DFT results

| Compound | System | Method | Remark | Result |
|---|---|---|---|---|
| amorphous SiO2 with 4.1 OH per nm² | tetrakis(dimethylamido)molybdenum adsorbed on a full inhibitor layer of acetic acid (bound by AcOH + OH* → C2H3O2* + H2O; 3.4 per nm²), 1.45 nm² cell | r²SCAN+rVV10 | one patch of a glass that a learned potential made; the slab has a lower form | closest approach of the molecule's Mo to any inhibitor O atom 2.21 Å; precursor Mo height above the top non-hydrogen atom of the undisturbed layer 0.4 Å; q_Bader of the adsorbed molecule 0.18 e |
| bare Pt(111) slab | MoO2Cl2 adsorbed on a full inhibitor layer of ethanol (bound by EtOH → C2H5O* + ½ H2; 4.2 per nm²), less one molecule per cell,, 1.67 nm² periodic slab model | r²SCAN+rVV10 | - | closest approach of the molecule's Mo to any inhibitor O atom 2.17 Å; shortest Cl–Pt distance between the molecule and the surface (Cl in the molecule, Pt in the surface) 2.56 Å; precursor Mo height above the top non-hydrogen atom of the undisturbed layer 1.1 Å; q_Bader of the adsorbed molecule -0.03 e |
| OH-terminated amorphous Al₂O₃ (7.2 OH nm⁻²) | MoO2Cl2 adsorbed on a full inhibitor layer of methanesulfonic acid (bound by MeSO3H + OH* → CH3SO3* + H2O; 3.6 per nm²), less one molecule per cell,, 1.11 nm² periodic slab model | r²SCAN+rVV10 | one patch of a glass that a learned potential made; the slab has a lower form | closest approach of the molecule's Mo to any inhibitor O atom 2.16 Å; shortest O–Al distance between the molecule and the surface (O in the molecule, Al in the surface) 1.96 Å; precursor Mo height above the top non-hydrogen atom of the undisturbed layer -1.4 Å; q_Bader of the adsorbed molecule -0.17 e |
| OH-terminated amorphous TiO₂ (4.1 OH nm⁻²) | MoCl5 adsorbed on a full inhibitor layer of trimethoxy(propyl)silane (bound by Si(nPr)(OMe)3 + H* → SiC5H13O2* + CH4O; 2.0 per nm²), 1.46 nm² periodic slab model | r²SCAN+rVV10 | one patch of a glass that a learned potential made | closest approach of the molecule's Mo to any inhibitor O atom 2.57 Å; precursor Mo height above the top non-hydrogen atom of the undisturbed layer -1.1 Å; q_Bader of the adsorbed molecule -0.05 e |
| amorphous WO₃ with 4.1 × 10¹⁴ OH/cm² (model of W native oxide) | MoO2Cl2 adsorbed on a full inhibitor layer of acetic acid (bound by AcOH + OH* → C2H3O2* + H2O; 3.4 per nm²), 1.46 nm² periodic slab model | r²SCAN+rVV10 | one patch of a glass that a learned potential made | closest approach of the molecule's Mo to any inhibitor O atom 2.28 Å; precursor Mo height above the top non-hydrogen atom of the undisturbed layer -0.6 Å; q_Bader of the adsorbed molecule -0.08 e |
| amorphous HfO2 with 6.7 OH per nm² | MoCl5 adsorbed on a full inhibitor layer of butylphosphonic acid (bound by BuPO3H2 + OH* → PC4H10O3* + H2O; 3.3 per nm²), less one molecule per cell,, 1.19 nm² cell | r²SCAN+rVV10 | one patch of a glass that a learned potential made | closest approach of the molecule's Mo to any inhibitor O atom 2.11 Å; precursor Mo height above the top non-hydrogen atom of the undisturbed layer -1.0 Å; q_Bader of the adsorbed molecule -0.18 e |
| amorphous Si3N4 with 4.3 NH2 and 4.3 NH per nm² | MoOF4 adsorbed on a full inhibitor layer of acetylacetone (enol) (bound by Hacac + NH2* → C5H7O2* + NH3; 3.4 per nm²), 1.16 nm² cell | r²SCAN+rVV10 | one patch of a glass that a learned potential made; the slab has a lower form | closest approach of the molecule's Mo to any inhibitor O atom 2.21 Å; precursor Mo height above the top non-hydrogen atom of the undisturbed layer 1.2 Å; q_Bader of the adsorbed molecule -0.14 e |